compound; space group; system; method; remark; result
Pd9Al2Bi; P4/mmm; -; HSE12s; -; electronic density of states near the Fermi level (within about 0.4 eV) 0.390 states/eV per atom
AuPb3; I-42m; Pb-site Si (2-fold site), 8.33% Si; HSE06; -; electronic density of states near the Fermi level (within about 0.4 eV) 0.408 states/eV per atom
antiperovskite Ca3TlN; -; -; optB88-vdW; -; electronic density of states near the Fermi level (within about 0.4 eV) 0.700 states/eV per atom
MnZnGa2; P4/mmm; Mn-site Re, 1 in 8; r²SCAN; -; "electronic density of states near the Fermi level (within about 0.4 eV) 0.281 states/eV per atom; electron spin polarization in an energy window around E_F -3.73 %; total spin moment m_s of the cell 2.105 μB; max. atomic spin moment m_s 3.393 μB"
TiIrGe; P-62c; Ge-site Pb, 1 in 12; r²SCAN; doubtful: the average over energy may be far from the value at the Fermi level itself, and can even change the other way; electronic density of states near the Fermi level (within about 0.4 eV) 0.354 states/eV per atom
Zr7Te; Fm-3m; Te-site Cl, 1 in 4; r2SCAN+SOC; -; electronic density of states near the Fermi level (within about 0.4 eV) 1.149 states/eV per atom
Nb5Co6Pt; Immm; -; HSE06; -; electronic density of states near the Fermi level (within about 0.4 eV) 0.720 states/eV per atom
Mg3Zr2; R-3m; Zr-site Ti, 1 in 14; HISS; -; electronic density of states near the Fermi level (within about 0.4 eV) 0.489 states/eV per atom
Y2IrRh; P4/mmm; Pt substituting for Rh, 1 in 8; HSEsol; -; electronic density of states near the Fermi level (within about 0.4 eV) 0.334 states/eV per atom
MgIn7; Fm-3m; neutral Mg self-interstitial, 32-atom cell; HSE06; doubtful; electronic density of states near the Fermi level (within about 0.4 eV) 0.416 states/eV per atom
CaLa5Au6; C2/m; neutral Au monovacancy (next to 6 Au, 2 Ca and 6 La), 24-atom cell; PBEsol; -; electronic density of states near the Fermi level (within about 0.4 eV) 0.918 states/eV per atom
Sr2PdNiAs4; Pm; Pd-site Pt, 1 in 4; r²SCAN; -; electronic density of states near the Fermi level (within about 0.4 eV) 0.383 states/eV per atom
InPS; P21/m; -; r²SCAN; -; electronic density of states near the Fermi level (within about 0.4 eV) 0.123 states/eV per atom
HfZrCTe; P63mc; neutral H interstitial defect, 32-atom cell; r²SCAN; -; electronic density of states near the Fermi level (within about 0.4 eV) 0.267 states/eV per atom
RuNiAl12; Amm2; neutral Al monovacancy (next to 9 Al, 1 Ni and 1 Ru), 28-atom cell; PBEsol; doubtful: a label or description may not fit the structure that was computed; electronic density of states near the Fermi level (within about 0.4 eV) 0.363 states/eV per atom
Nb2Cr3Fe; R-3m; -; TM; -; "electronic density of states near the Fermi level (within about 0.4 eV) 1.062 states/eV per atom; electron spin polarization in an energy window around E_F 16.95 %; max. atomic spin moment m_s 1.862 μB"
silver trifluoride; Im-3; F-site O, 1 in 24; HISS; -; electronic density of states near the Fermi level (within about 0.4 eV) 0.172 states/eV per atom
Zr6IrSb2; P31m; neutral Zr on the Sb site, 27-atom cell; r²SCAN; -; electronic density of states near the Fermi level (within about 0.4 eV) 0.847 states/eV per atom
CoAg; P-3m1; -; r2SCAN+rVV10; -; "electronic density of states near the Fermi level (within about 0.4 eV) 0.596 states/eV per atom; electron spin polarization in an energy window around E_F -56.16 %; max. atomic spin moment m_s 2.065 μB"
Y3RhPd2InSn2; Cm; -; HSE06; -; electronic density of states near the Fermi level (within about 0.4 eV) 0.406 states/eV per atom
Lu5Sn3O; Fmmm; neutral Lu monovacancy (site 1 of 3), 36-atom cell; HSE06; -; electronic density of states near the Fermi level (within about 0.4 eV) 0.345 states/eV per atom
YPdAl5; P4/mmm; neutral Pd on the Al site (12-fold site), 28-atom cell; r²SCAN; -; electronic density of states near the Fermi level (within about 0.4 eV) 0.253 states/eV per atom
Ti4RhCo; P4/mmm; neutral Rh on the Co site, 24-atom cell; r²SCAN; -; "electronic density of states near the Fermi level (within about 0.4 eV) 0.696 states/eV per atom; electron spin polarization in an energy window around E_F 5.72 %"
Sr3Ni4Sb4; I-42m; -; optB88-vdW; -; electronic density of states near the Fermi level (within about 0.4 eV) 0.683 states/eV per atom
ScZr3Pd12; P4/mmm; -; r2SCAN+rVV10; -; electronic density of states near the Fermi level (within about 0.4 eV) 0.100 states/eV per atom
CrFe2Ni5; I4/mmm; neutral Fe-on-Ni antisite (next to 4 Fe and 8 Ni), 32-atom cell; mBEEF; -; "electronic density of states near the Fermi level (within about 0.4 eV) 0.846 states/eV per atom; electron spin polarization in an energy window around E_F -2.04 %; total spin moment m_s of the cell 46.06 μB; max. atomic spin moment m_s 2.876 μB"
Ag2HgSnOTe3; Cm; -; r²SCAN; -; electronic density of states near the Fermi level (within about 0.4 eV) 0.151 states/eV per atom
Zr3Ti4NiSi8; Pm; neutral Si monovacancy (site 4 of 8), 32-atom cell; PBEsol; -; electronic density of states near the Fermi level (within about 0.4 eV) 0.602 states/eV per atom
FeCo3Al2; P4/mmm; Co-site Cu (8-fold site), 1 in 12; r²SCAN; doubtful: the cells may be in different spin or electronic states, so their differences needn't come from the stated change; "electronic density of states near the Fermi level (within about 0.4 eV) 0.287 states/eV per atom; electron spin polarization in an energy window around E_F 30.72 %; total spin moment m_s of the cell 22.11 μB"
Sc3Pd12Sb; P4/mmm; -; PBEsol; -; electronic density of states near the Fermi level (within about 0.4 eV) 0.545 states/eV per atom
SrMg2Ir4Si4; I-42m; -; mBEEF; -; electronic density of states near the Fermi level (within about 0.4 eV) 0.378 states/eV per atom
Zr4Ru7Si6; Im-3m; Ta substituting for Zr, 1 in 8; PBEsol; -; electronic density of states near the Fermi level (within about 0.4 eV) 0.650 states/eV per atom